* Nb4V2C3 (P31m), (10-10) surface, 18.2 Å film: HISS (remark: doubtful: it includes the strain energy of another functional's geometry) specific surface energy 3.42 J/m²
* (11-20) MoAlN2 surface (P3m1, #156), 6.0 Å thick layer: r²SCAN+SOC (remark: doubtful: it includes the strain energy of another functional's geometry) specific surface energy 1.26 J/m²